Computed values

r²SCAN run on α-quartz silicon dioxide (P3₂21), Be incorporated on the Si sublattice, overall spin moment 0 μB when the defect charge is 0, 1 μB when it is -1 (remark: the spin is unsure; a lower electronic state was found; one vibration describes it poorly; such values missed their lab check) finished: Huang Rhys factor (charge 0, from the geometry of charge -1) = 14, effective phonon energy (charge 0, along the 0/-1 configuration coordinate) = 36 meV, Huang Rhys factor (charge -1, from the geometry of charge 0) = 210, effective phonon energy (charge -1, along the 0/-1 configuration coordinate) = 21 meV
HISS run on monoclinic HfO2 (P21/c), interstitial O, net spin 0 μB at charge 0 and 1 μB at charge -1 (remark: a lower electronic state was found; one charge is never the lowest (negative U); one vibration describes it poorly; such values missed their lab check) finished: Huang Rhys factor (charge 0, from the geometry of charge -1) = 87, effective phonon energy (charge 0, along the 0/-1 configuration coordinate) = 38 meV, effective phonon energy (charge -1, along the 0/-1 configuration coordinate) = 27 meV
DD-r²SCAN run on beta-trisilicon tetranitride (P6₃/m), P incorporated on the Si sublattice, spin state with total moment 1 μB for defect charge 0 and 0 μB for defect charge -1, metastable form of the defect at charge 0 (remark: one charge is never the lowest (negative U); it has rearranged away from the named sites; one vibration describes it poorly; such values missed their lab check) finished: Huang Rhys factor (charge 0, from the geometry of charge -1) = 33, effective phonon energy (charge 0, along the 0/-1 configuration coordinate) = 68 meV, Huang Rhys factor (charge -1, from the geometry of charge 0) = 58, effective phonon energy (charge -1, along the 0/-1 configuration coordinate) = 46 meV, emission width at 0 K (hole capture at charge -1) = 0.52 eV